Simulation summary

compound; symmetry; system; method; remark; result
α-cristobalite SiO2(101) with 4.9 single silanols per nm²; -; "band of the antisymmetric C-H stretch of CH2 bonded to two C (mixed with the antisymmetric C-H stretch of CH2 bonded to C and Si; one mode per cell) at the reacting site after the step O-H* + Si(nPr)Cl3 → O-Si(nPr)Cl2* + HCl, 1.6 nm² cell"; PBEsol; the product may have lower forms; average length of the bonds undergoing the stretching vibration 1.106 Å
low-density a-InGaZnO4 (ρ = 5.53 g/cm³); -; "Zn atom (neighbours O at 1.87, 1.91, 2.09 and 2.35 Å; H at 1.82 Å; nearest metal Ga at 3.08 Å; 1.82 Å from the defect) at interstitial H (charge 0; as H on metal; nearest metals Zn at 1.8 Å, Zn at 1.8 Å, Zn at 3.4 Å, Zn at 3.4 Å and Ga at 3.5 Å)"; LAK on r2SCAN geometries; "a learned potential made the glass; the isotropic part lacks core polarization; this form is never the stable one in HSE06"; "isotropic ⁶⁷Zn hyperfine coupling constant -52.9 MHz; principal ⁶⁷Zn HFCC (smallest in magnitude) -36.0 MHz; ⁶⁷Zn hyperfine coupling Ayy (intermediate-magnitude principal value) -53.4 MHz; largest-magnitude principal component of the zinc-67 hyperfine interaction -69.3 MHz"
Si(111) with a monolayer of H (one on each outermost Si atom); -; etch step (*Si)GeHCl2 → *SiH + GeCl2(g) (GeCl2 leaving), periodic slab with a lateral area of 1.15 nm²; r2SCAN+rVV10; this method missed its lab check on desorption; "ΔE for the reaction giving separated products 0.97 eV; E_des of the gaseous product 0.43 eV"
OH-terminated amorphous HfO2 (6.7 OH nm⁻²); -; reaction HfCp(OMe)3 → Hf(C5H5)(OMe)2* + OMe* (HfCp(OMe)3 = (cyclopentadienyl)trimethoxohafnium), in-plane cell area 1.19 nm², pressure of the gas 10 Pa; transition-state theory on r2SCAN+rVV10; "this method missed its lab check on sticking probabilities; a lower path may exist; one patch of a glass that a learned potential made; with estimated vibrations"; "log10(ν / s⁻¹) of the reaction out of the adsorbed state at 250 °C 13.7; log k (base 10, k in s⁻¹) for the surface reaction from the adsorbed state at 250 °C 1.1"
two-atom system of uncharged He and Mo in free space; -; lowest-energy electronic solution found, interaction potential in units of the bare nucleus–nucleus Coulomb energy; scalar-relativistic r2SCAN; not checked against measurements; "screening function at r = 0.3 Å 0.189; screening function at r = 0.35 Å 0.158; screening function at r = 0.4 Å 0.130; screening function at r = 0.45 Å 0.107; screening function at r = 0.5 Å 0.0882; screening function at r = 0.6 Å 0.0606"
elementary step CNH2* + * → CNH* + H* on Mo(110); -; -; RPBE//rev-vdW-DF2; not checked against measurements; energy change of the surface reaction, each species adsorbed on its own -0.49 eV
Ti2AlN; P63/mmc; aluminum-site copper; PBEsol on r2SCAN geometries; not checked against measurements; E_sol(Cu), μ_Cu = E_bulk(Cu), μ_Al = E_bulk(Al) 1.02 eV
gas-phase reaction Hf(CH3)2Cp2 + cyclo[CH2SiH2CH2SiH2] → Hf(CH2SiH2CH2SiH2CH3)(CH3)Cp2; -; "second reactant: a molecular model of a carbosilane ring of two Si; surface modeled: a low-k organosilicate"; r2SCAN-D4//ωB97X-D3(BJ); not checked against measurements; H(products) − H(reactants) at 298 K -105.1 kJ/mol